crystal	system	theory	remark	result
amorphous In-Ga-Zn-O (In:Ga:Zn = 4:1:1)	In atom (neighbours O at 2.10, 2.11, 2.15 and 2.19 Å; nearest metal In at 3.26 Å; 2.07 Å from the defect) with the most spin in its sphere at an O vacancy with one H 2.9 Å away (charge 0; as H on metal; the missing O was bonded to 3 In and 1 Zn; the metals nearest to the vacant site are In at 2.1 Å, In at 2.2 Å, Zn at 2.3 Å, In at 2.3 Å and In at 3.6 Å)	HSE06 on r2SCAN geometries	not checked against measurements; a learned potential made the glass; it may ionize in a larger cell; this method's Ga and In couplings were 30 to 70% too small in two measured radicals; the isotropic part lacks core polarization; this form is never the stable one in HSE06	¹¹⁵In isotropic hyperfine coupling constant 3063 MHz; principal hyperfine parameter A$_{ii}$ of ¹¹⁵In (smallest in magnitude) 3009 MHz; intermediate-magnitude principal value of the ¹¹⁵In hyperfine tensor 3013 MHz; ¹¹⁵In A-tensor principal value (largest by absolute value) 3168 MHz
amorphous In-Ga-Zn-O (In:Ga:Zn = 2:3:1)	In atom (neighbours O at 2.09, 2.14, 2.15, 2.18, 2.41 and 2.48 Å; nearest metal Ga at 3.06 Å; 5.03 Å from the defect) at an O vacancy holding one H (charge 0; as H on metal; the missing O was bonded to 1 In, 1 Ga and 1 Zn; nearest metals Ga at 1.9 Å, Zn at 2.0 Å, In at 2.1 Å, In at 3.2 Å and In at 3.2 Å)	HSE06 on r2SCAN geometries	not checked against measurements; a learned potential made the glass; it may ionize in a larger cell; this method's Ga and In couplings were 30 to 70% too small in two measured radicals; the isotropic part lacks core polarization; this form is never the stable one in HSE06	¹¹⁵In isotropic hyperfine coupling constant 53.6 MHz; principal hyperfine parameter A$_{ii}$ of ¹¹⁵In (smallest in magnitude) 53.0 MHz; intermediate-magnitude principal value of the ¹¹⁵In hyperfine tensor 53.5 MHz; ¹¹⁵In A-tensor principal value (largest by absolute value) 54.2 MHz
a-InGaZnO$_4$ model prepared by cooling at 270 K/ps	In atom (neighbours O at 2.05, 2.10, 2.21, 2.25 and 2.26 Å; nearest metal Ga at 3.01 Å; 4.67 Å from the defect) at an O vacancy holding one H (charge 0; as H on metal; the missing O was bonded to 1 In and 3 Zn; nearest metals Zn at 1.9 Å, Zn at 2.1 Å, Zn at 2.3 Å, In at 2.5 Å and Ga at 3.7 Å)	LAK on r2SCAN geometries	not checked against measurements; a learned potential made the glass; the structure isn't a minimum in HSE06; the isotropic part lacks core polarization; this form is never the stable one in HSE06	¹¹⁵In isotropic hyperfine coupling constant 172 MHz; principal hyperfine parameter A$_{ii}$ of ¹¹⁵In (smallest in magnitude) 159 MHz; intermediate-magnitude principal value of the ¹¹⁵In hyperfine tensor 162 MHz; ¹¹⁵In A-tensor principal value (largest by absolute value) 196 MHz
amorphous In-Ga-Zn-O (In:Ga:Zn = 2:1:2)	In atom (neighbours O at 2.03, 2.06, 2.18, 2.19 and 2.58 Å; nearest metal In at 3.18 Å; 2.13 Å from the defect) at an O vacancy with one H 3.6 Å away (charge 0; as H on metal; the missing O was bonded to 1 In, 1 Ga and 1 Zn; the metals nearest to the vacant site are In at 1.9 Å, In at 2.0 Å, In at 2.1 Å, In at 3.3 Å and In at 3.8 Å)	DFT (r2SCAN)	not checked against measurements; a learned potential made the glass; this method's Ga and In couplings were 30 to 70% too small in two measured radicals; the isotropic part lacks core polarization; this form is never the stable one in HSE06	¹¹⁵In isotropic hyperfine coupling constant 199 MHz; principal hyperfine parameter A$_{ii}$ of ¹¹⁵In (smallest in magnitude) 188 MHz; intermediate-magnitude principal value of the ¹¹⁵In hyperfine tensor 191 MHz; ¹¹⁵In A-tensor principal value (largest by absolute value) 218 MHz
amorphous ternary oxide containing indium and zinc in a mole ratio of 1 to 5	In atom (neighbours O at 2.14, 2.19, 2.23 and 2.42 Å; nearest metal Zn at 3.07 Å; 2.22 Å from the defect) with the most spin in its sphere at an O vacancy holding one H (charge 0; as H on metal; the missing O was bonded to 3 In; nearest metals In at 2.1 Å, In at 2.2 Å, In at 2.8 Å, In at 3.5 Å and Zn at 3.6 Å)	LAK on r2SCAN geometries	not checked against measurements; a learned potential made the glass; it may ionize in a larger cell; the isotropic part lacks core polarization; this form is never the stable one in HSE06	¹¹⁵In isotropic hyperfine coupling constant 6540 MHz; principal hyperfine parameter A$_{ii}$ of ¹¹⁵In (smallest in magnitude) 6450 MHz; intermediate-magnitude principal value of the ¹¹⁵In hyperfine tensor 6454 MHz; ¹¹⁵In A-tensor principal value (largest by absolute value) 6715 MHz
amorphous ternary oxide containing indium and zinc in a mole ratio of 1 to 1	In atom (neighbours O at 2.07, 2.08, 2.12, 2.14 and 2.18 Å; nearest metal Zn at 3.00 Å; 4.43 Å from the defect) at an O vacancy holding one H (charge 0; as H on metal; the missing O was bonded to 2 In and 1 Zn; nearest metals Zn at 1.9 Å, In at 2.1 Å, In at 2.9 Å, In at 3.2 Å and In at 3.4 Å)	LAK on r2SCAN geometries	not checked against measurements; a learned potential made the glass; it may ionize in a larger cell; the isotropic part lacks core polarization; this form is never the stable one in HSE06	¹¹⁵In isotropic hyperfine coupling constant 109 MHz; principal hyperfine parameter A$_{ii}$ of ¹¹⁵In (smallest in magnitude) 105 MHz; intermediate-magnitude principal value of the ¹¹⁵In hyperfine tensor 105 MHz; ¹¹⁵In A-tensor principal value (largest by absolute value) 116 MHz
amorphous In-Ga-Zn-O (In:Ga:Zn = 10:1:1)	metal with the most spin at an O vacancy (charge +1)	HSE06 on r2SCAN geometries	not checked against measurements; a learned potential made the glass; this method's Ga and In couplings were 30 to 70% too small in two measured radicals; the isotropic part lacks core polarization; such forms are almost never the stable ones; most sites may ionize in a larger cell; some sites ionize in HSE06	a$_{iso}$(¹¹⁵In), mean of 8 In sites 3205 MHz; lowest ¹¹⁵In Fermi contact hyperfine coupling over 8 sites where the metal in question is In 1599 MHz; Fermi-contact term of the ¹¹⁵In hyperfine interaction (highest value among 8 sites where that atom is In) 4819 MHz; 1σ scatter of the indium-115 isotropic hyperfine interaction over 8 sites where that metal is In 1123 MHz; isotropic ¹¹⁵In hyperfine coupling, mean over the 4 sites where it's bonded to 4 O 2765 MHz
amorphous In-Ga-Zn-O (In:Ga:Zn = 3:1:1)	In atom (neighbours O at 2.08, 2.13, 2.13, 2.14 and 2.26 Å; nearest metal Zn at 3.15 Å; 5.05 Å from the defect) at an O vacancy holding one H (charge 0; as H on metal; the missing O was bonded to 2 In and 1 Zn; nearest metals In at 1.9 Å, Zn at 2.0 Å, In at 2.5 Å, Ga at 3.3 Å and In at 3.5 Å)	HSE06 on r2SCAN geometries	not checked against measurements; a learned potential made the glass; it may ionize in a larger cell; this method's Ga and In couplings were 30 to 70% too small in two measured radicals; the isotropic part lacks core polarization; this form is never the stable one in HSE06	¹¹⁵In isotropic hyperfine coupling constant 92.0 MHz; principal hyperfine parameter A$_{ii}$ of ¹¹⁵In (smallest in magnitude) 90.0 MHz; intermediate-magnitude principal value of the ¹¹⁵In hyperfine tensor 91.0 MHz; ¹¹⁵In A-tensor principal value (largest by absolute value) 94.0 MHz
amorphous In-Ga-Zn oxide (In:Ga:Zn = 1:2:1)	In atom (neighbours O at 2.13, 2.15, 2.16, 2.19, 2.20 and 2.26 Å; nearest metal Zn at 2.90 Å; 5.13 Å from the defect) at an O vacancy with one H 3.8 Å away (charge 0; as H on metal; the missing O was bonded to 1 In and 2 Ga; the metals nearest to the vacant site are In at 1.5 Å, Ga at 1.8 Å, Zn at 2.3 Å, Ga at 2.8 Å and Zn at 3.7 Å)	LAK on r2SCAN geometries	not checked against measurements; a learned potential made the glass; the isotropic part lacks core polarization; this form is never the stable one in HSE06	¹¹⁵In isotropic hyperfine coupling constant 40.4 MHz; principal hyperfine parameter A$_{ii}$ of ¹¹⁵In (smallest in magnitude) 37.6 MHz; intermediate-magnitude principal value of the ¹¹⁵In hyperfine tensor 37.7 MHz; ¹¹⁵In A-tensor principal value (largest by absolute value) 45.8 MHz
amorphous In-Ga oxide (In:Ga = 1:2)	In atom (neighbours O at 2.09, 2.12, 2.13, 2.26, 2.35 and 2.62 Å; nearest metal Ga at 3.10 Å; 5.3 Å from the defect) at an O vacancy (charge +1; the missing O was bonded to 1 In and 2 Ga; nearest metals Ga at 2.0 Å, In at 2.0 Å, Ga at 2.5 Å, Ga at 3.0 Å and Ga at 3.4 Å)	DFT (r2SCAN)	not checked against measurements; a learned potential made the glass; this method's Ga and In couplings were 30 to 70% too small in two measured radicals; the isotropic part lacks core polarization; this form is never the stable one in HSE06	¹¹⁵In isotropic hyperfine coupling constant 93.6 MHz; principal hyperfine parameter A$_{ii}$ of ¹¹⁵In (smallest in magnitude) 92.4 MHz; intermediate-magnitude principal value of the ¹¹⁵In hyperfine tensor 92.6 MHz; ¹¹⁵In A-tensor principal value (largest by absolute value) 95.9 MHz
amorphous In-Ga-Zn-O (In:Ga:Zn = 3:2:1)	In atom (neighbours O at 2.07, 2.12, 2.17 and 2.22 Å; H at 1.94 Å; nearest metal In at 3.25 Å; 1.94 Å from the defect) at an O vacancy holding one H (charge 0; as H on metal; the missing O was bonded to 2 In, 1 Ga and 1 Zn; nearest metals Zn at 1.9 Å, Ga at 2.0 Å, In at 2.5 Å, In at 3.0 Å and In at 3.6 Å)	HSE06 on r2SCAN geometries	not checked against measurements; a learned potential made the glass; it may ionize in a larger cell; this method's Ga and In couplings were 30 to 70% too small in two measured radicals; the isotropic part lacks core polarization; this form is never the stable one in HSE06	¹¹⁵In isotropic hyperfine coupling constant 523 MHz; principal hyperfine parameter A$_{ii}$ of ¹¹⁵In (smallest in magnitude) 504 MHz; intermediate-magnitude principal value of the ¹¹⁵In hyperfine tensor 506 MHz; ¹¹⁵In A-tensor principal value (largest by absolute value) 558 MHz
amorphous In-Zn oxide (In:Zn = 2:1)	In atom (neighbours O at 2.08, 2.14, 2.14, 2.19, 2.26 and 2.33 Å; nearest metal Zn at 3.04 Å; 3.87 Å from the defect) at an O vacancy with one H 3.1 Å away (charge 0; as H on metal; the missing O was bonded to 3 In and 1 Zn; the metals nearest to the vacant site are In at 1.8 Å, In at 2.2 Å, In at 2.2 Å, In at 3.4 Å and In at 3.5 Å)	HSE06 on r2SCAN geometries	not checked against measurements; a learned potential made the glass; the structure isn't a minimum in HSE06; this method's Ga and In couplings were 30 to 70% too small in two measured radicals; the isotropic part lacks core polarization; this form is never the stable one in HSE06	¹¹⁵In isotropic hyperfine coupling constant -30.9 MHz; principal hyperfine parameter A$_{ii}$ of ¹¹⁵In (smallest in magnitude) -30.4 MHz; intermediate-magnitude principal value of the ¹¹⁵In hyperfine tensor -30.9 MHz; ¹¹⁵In A-tensor principal value (largest by absolute value) -31.4 MHz